Computed values

Sr3MoO6 (space group R-3) | MPB, on r2SCAN with the gap of HSE06 | minimum waveguide pitch (two guides, λ = 532 nm): 875 nm
ScAl3N4 (space group Amm2) | MPB, on r2SCAN with the gap of HSE06 | minimum waveguide pitch (two guides, λ = 532 nm): 768 nm
LiCaMgSiN3 (space group C2/m) | MPB, on r2SCAN with the gap of HSE06 | minimum waveguide pitch (two guides, λ = 532 nm): 863 nm
LaAuO3 (space group P21/c) | MPB, on r2SCAN with the gap of HSE06 | minimum waveguide pitch (two guides, λ = 532 nm): 649 nm
YAuO3 (space group Pbcm) | MPB, on r2SCAN with the gap of HSE06 | minimum waveguide pitch (two guides, λ = 532 nm): 640 nm
alpha-LiSiON | MPB, on r2SCAN with the gap of HSE06 | minimum waveguide pitch (two guides, λ = 532 nm): 1350 nm
orthorhombic zinc silicon nitride | MPB, on r2SCAN with the gap of HSE06 | minimum waveguide pitch (two guides, λ = 532 nm): 834 nm
Li4Ca3Si2N6 (space group C2/m) | MPB, on r2SCAN with the gap of HSE06 | minimum waveguide pitch (two guides, λ = 532 nm): 801 nm
orthorhombic beryllium silicon nitride (space group Pna21) | MPB, on r2SCAN with the gap of HSE06 | minimum waveguide pitch (two guides, λ = 532 nm): 918 nm